dissociation of adsorbed SiHF into adsorbed SiH and F on Mo(321) by RPBE//rev-vdW-DF2 -> activation barrier from the adsorbed reactant 0.51 eV
amorphous In-Ga-Zn oxide (In:Ga:Zn = 3:1:2), Zn atom (bonded to 4 O; 3.94 Å from the defect) at interstitial H (charge -1; as a hydroxyl; nearest metals Ga at 2.3 Å, In at 2.7 Å, In at 2.7 Å, Zn at 3.1 Å and In at 3.2 Å) by HSE06 on r²SCAN geometries (remark: such values missed their lab check; a learned potential made the glass; metals trap two of the electrons, and in HSE06 such forms are almost never as stable as charge +1; includes a lasting rearrangement of the glass; the sign means little, as η is near 1) -> quadrupole coupling C_Q of ⁶⁷Zn 20.9 MHz
gaseous MoHCl2, name: dichlorohydridomolybdenum by ωB97M-V//ωB97X-D3(BJ) -> Mo 4d share of the extra electron's orbital in the relaxed anion 76 %, Cl 3p share of the extra electron's orbital in the relaxed anion 21 %, root-mean-square radius of the extra electron's orbital in the relaxed anion 1.6 Å
am-In$_{2}$O$_{3}$, In atom (neighbours O at 2.03, 2.10, 2.16, 2.20 and 2.25 Å; nearest metal In at 3.32 Å; 2.56 Å from the defect) at interstitial H (charge +1; as a hydroxyl; nearest metals In at 2.6 Å, In at 2.7 Å, In at 2.8 Å, In at 2.9 Å and In at 3.1 Å) by LAK on r²SCAN geometries (remark: such values missed their lab check, which had only other elements; a learned potential made the glass) -> quadrupole coupling C_Q of ¹¹⁵In -207 MHz, field-gradient asymmetry η 0.79
Si vacancy near the interface of coherently strained Si$_{0.75}$Ge$_{0.25}$ on a Si(001) substrate, Si$_{0.75}$Ge$_{0.25}$ side of interface 1, d = 0.7 Å, NN = 1 Ge + 3 Si by HISS (remark: one site in one model; shallow levels aren't counted) -> stable charge with the Fermi level at the VBM of Si0.75Ge0.25 1 e, stable charge with the Fermi level at the CBM of Si0.75Ge0.25 -2 e
a-InGaZnO$_{4}$ (cooling rate 270 K/ps), Ga atom (neighbours O at 1.79, 1.89 and 1.90 Å; nearest metal Ga at 2.98 Å; 1.7 Å from the defect) with the most spin in its sphere at an O vacancy (charge +1; the missing O was bonded to 1 In, 1 Ga and 2 Zn; nearest metals Ga at 1.7 Å, In at 2.4 Å, Zn at 2.4 Å, Zn at 2.9 Å and Zn at 3.4 Å) by r2SCAN (remark: not checked against measurements; a learned potential made the glass; the structure isn't a minimum in HSE06; this method's Ga and In couplings were 30 to 70% too small in two measured radicals; the isotropic part lacks core polarization; this form is never the stable one in HSE06) -> isotropic ⁶⁹Ga hyperfine coupling 1459 MHz, principal ⁶⁹Ga hyperfine value (smallest in size) 1394 MHz, principal ⁶⁹Ga hyperfine value (middle in size) 1401 MHz, principal ⁶⁹Ga hyperfine value (largest in size) 1580 MHz
Al$_{2}$O$_{3}$ on the In-terminated InP(001) surface, Al atom (bonded to 4 O at 1.75 to 1.84 Å; 1.1 Å into the amorphous Al2O3 from the interface) in a stack by HSE06 ΔSCF (remark: atoms' shifts narrowly missed their lab check; one small model of the interface; the frozen core made Al's shifts 12% off in test molecules) -> core-level Al 2p binding-energy shift (relative to the mean line inside the amorphous Al2O3) -0.19 eV
beta-molybdenum monoboride, r²SCAN meta-GGA geometry, axes labelled b, a, c from longest to shortest by HSE06 -> mean Fermi velocity 7.99 ×10⁵ m/s